Calculated properties

Calculations on Nb<sub>2</sub>TaZrN<sub>4</sub> (space group Pmm2) with DFT (PBEsol) yield a density of states within about 0.2 eV of the Fermi level of 0.341 states/eV per atom.